BaPr₂NiO₅ (space group No. 71) by r²SCAN+U => elastic stiffness constant C44 45.1 GPa, elastic stiffness constant C55 78.7 GPa, elastic stiffness constant C66 33.7 GPa